Calculated properties

At the HSE06 level, the (F_O + Li_Zn) complex in InGaZnO₄ [P2/m] (Ga and Zn ordered in rows, charge +1, spin 1/2, on the O site with 3 In and 1 Zn at a mean 2.12 Å, about Cs symmetry, nucleus: In with 6 O at 2.14 to 2.24 Å, 4.58 Å from the atom with the most spin, mean of 2 alike) shows an integrated spin magnetization in the atom's Voronoi volume of 0.000 electrons and a PAW-sphere s spin population of the atom of -0.001 electrons.